Task: estimate the PBEsol+SOC result for Fr2TlInI3Br in Pm (remark: doubtful: it includes the strain energy of another functional's geometry).
Answer: mixing energy relative to Fr2Tl2I3Br and Fr2In2I3Br in the Pm structure -0.039 meV/atom